formula; symmetry; system; functional; remark; result
Cu2VO3(AsO4); Cc; temperature: 300; r2SCAN+U; without scattering by spins; "r2SCAN+U Boltzmann-transport lattice thermal conductivity κl along the highest-κ direction at 300 K 1.43 W m-1 K-1; average κL at 300 K without isotope scattering (r2SCAN+U, phonon BTE) 1.14 W m-1 K-1; κL along a at 300 K (BTE, r2SCAN+U) 0.81 W m-1 K-1; r2SCAN+U phonon thermal conductivity in the b direction at 300 K from the Boltzmann transport equation 1.32 W m-1 K-1; lattice thermal conductivity along the c axis at 300 K (BTE, r2SCAN+U) 1.43 W m-1 K-1"
Mg2HgS3 (magnesium mercury sulfide); Fdd2; -; HSE06, on the structure from r2SCAN+rVV10, of the electrons alone, at long wavelengths; -; "refractive index n (HSE06) 2.163; Δn (HSE06) 0.009"
Cd2SeTe3Zn2; C2; -; DFT-HSE06; -; calculated direct gap Eg^dir 1.76 eV
Ta2V2C3 (tantalum vanadium carbide); C2/m; -; DFT-r2SCAN; -; average volume per atom 11 A^3/atom
TmSc2Bi intermetallic; Cmcm; -; DFT-r2SCAN; -; "shear modulus 37 GPa; elastic modulus 94 GPa"
chalcopyrite As2BeSn; I-42d; -; HSEsol; without LO-TO splitting; highest optical phonon frequency at Γ 544 1/cm
HfSb (hafnium antimonide); P213; -; the Boltzmann equation for a metal (r2SCAN, scaled by Ziman's formula, with PBEsol's spin-orbit correction); -; phonon-limited electrical resistivity at 77 K from the Ziman formula 4.20 μΩ-cm
Au4Cd10As (gold cadmium arsenide); R-3m; (01-15) face; DFT-r2SCAN; -; work function 3.9 eV
CuAuSe3 (copper gold selenide); C2/c; -; DFT-r2SCAN; -; magnetic moment per atom 0.0 μB/atom
La2CuGa intermetallic; Pmmn; -; DFT-r2SCAN; -; phonon-limited resistivity at 300 K along the most conductive direction (r2SCAN) 113.81 μΩ-cm
Mn5Al; C2/m; -; DFT-r2SCAN; -; average volume per atom 14 A^3/atom
Ag2In2TeS3; C2; -; TASK; -; calculated direct–fundamental bandgap difference (TASK) 0.00 eV
TiNb3O6 (titanium niobium oxide); R-3; (21-31) face; DFT-r2SCAN; -; E_surf 1.1 J/m²
Rb2ZnSnTe4 (rubidium zinc tin telluride); I-42m; -; r2SCAN+rVV10; -; average volume per atom 35 A^3/atom
Ca2AgCoN2 (calcium silver cobalt nitride); Pmmm; -; DFT-r2SCAN; without scattering by spins; "BTE-calculated LTC along the a axis at 300 K using r2SCAN 14.78 W m-1 K-1; lattice thermal conductivity along the b axis at 300 K (BTE, r2SCAN) 4.76 W m-1 K-1; r2SCAN BTE lattice thermal conductivity along c at 300 K 1.96 W m-1 K-1; isotopically pure average lattice thermal conductivity at 300 K (r2SCAN, BTE) 7.20 W m-1 K-1; r2SCAN-BTE phonon thermal conductivity at 300 K, maximised over all directions 14.78 W m-1 K-1"
KLiZnO2 (potassium lithium zinc oxide); C2/m; (2 0 -1) face; DFT-r2SCAN; -; E_surf 0.5 J/m²
Cu7Zn9 intermetallic; Pm-3m; (3 2 1) face; DFT (LDA); -; E_surf 1.6 J/m²
La3Ni3Zn intermetallic; Cmcm; -; r2SCAN, intrinsic part, bands filled at 300 K; -; "r²SCAN intrinsic SHC for a spin current polarized along its flow direction 129 ħ/e S/cm; spin Hall conductivity (r2SCAN) 166 ħ/e S/cm"
HfNi4P2 (hafnium nickel phosphide); P42/mnm; (2 2 1) face, spin polarisation off; DFT-r2SCAN; -; E_surf 1.9 J/m²
MnFe4; Fmmm; -; revTPSS; -; "density 8.54 g/cm3; D(EF) 0.97 per eV per atom"
MgZnO2 (magnesium zinc oxide); P3m1; temperature: 300; DFT-PBEsol; -; "κL in the highest-conductivity direction (BTE, PBEsol, 300 K) 46.65 W m-1 K-1; average lattice thermal conductivity of the isotopically pure crystal at 300 K (BTE, PBEsol) 45.42 W m-1 K-1; PBEsol-BTE ratio of four-phonon to total scattering for heat-transporting modes at T = 300 K 7.7 %; MFP above which phonons contribute half of κL at 300 K from the Boltzmann transport equation with PBEsol 73.7 nm; PBEsol lattice thermal conductivity κa at T = 300 K from the Peierls–Boltzmann equation 46.65 W m-1 K-1; b-axis lattice thermal conductivity κ_lat at 300 K (PBEsol, phonon BTE) 46.65 W m-1 K-1"
TiPdSi (titanium palladium silicide); Pnma; -; DFT-r2SCAN; only rough, in a semimetal; intermediate principal plasma energy normalized to the largest 0.92
BaCdAsF; P4/nmm; -; r2SCAN+rVV10; -; "density 6.21 g/cm3; E_compound − E_competing phases -31 meV atom⁻¹; cohesive energy per atom 3.99 eV atom⁻¹"
AgCuHgSiTe4; I-4; -; DFT-r2SCAN; -; calculated band gap Eg 0.2 eV